Simulation summary

| formula | space group | method | result |
|---|---|---|---|
| OsNiSr₂O₆ | Fm-3m, #225 | r2SCAN | mass per unit volume 7.15 g/cc; decomposition energy ΔE_d (compound minus competing phases) -19 meV/atom; E_coh per atom 5.42 eV/atom; DOS(E_F) 0.40 per eV per atom |
| MnAs2O6 | P-31m | G0W0@r²SCAN | smallest same-spin direct gap from G0W0 on top of r²SCAN 4.25 eV; spin splitting of the conduction band edge (r2SCAN+G0W0) 0.00 eV; QP gap E_g from r2SCAN-based G0W0 4.25 eV; VBM spin splitting from G0W0 with an r2SCAN starting point 0.00 eV |
| cobaltite (CoAsS) | - | PBE | calculated direct gap E_g^dir 1.05 eV |
| AlLiH₄ | I-4, #82 | r2SCAN | calculated band gap 5.72 eV |
| PbKF₃ | R3c, #161 | r²SCAN+rVV10 | V/N 18.6 Å3/atom |
| Sn₂CuMn₄Sb₂ | P-6m2, #187 | a learned potential, on a structure that the potential relaxed and DFT didn't | MLIP-relaxed volume (no DFT relaxation) 19.18 Å3/atom; energy of formation ΔE_f from a machine-learned interatomic potential at the geometry optimized with that potential rather than DFT -0.054 eV/atom; MLIP energy above competing phases (MLIP-relaxed structure, no DFT relaxation) 48 meV/atom |
| Zn₂Mg₄Sr₃N₆ | P-3m1, #164 | r2SCAN | total magnetic moment per atom 0.00 μ_B/atom |
| AlLiSiS₄ | Pc, #7 | DD-r²SCANH | bandgap difference (lowest direct − fundamental, DD-r2SCANH) 0.17 eV |